{"compound": "HfO₂(-111) (monoclinic, fluorinated surface, 18.3 F/nm²)", "system": "reaction Hf* + F* + HCOOH(g) → Hf(HCOO)* + HF(g) at a top Hf atom (originally bonded to 6 F; already out on the surface, 6.3 Å from its lattice site), rebuilt surface geometry, in-plane cell area 1.31 nm²", "method": "rev-vdW-DF2//r²SCAN+rVV10", "remark": "not checked against measurements; includes a rearrangement of the surface; the surface has many rebuilt forms, and lower ones may exist; the surface is metastable, as it has a lower form", "ΔE_rxn for the ligand-uptake step [eV]": 0.00}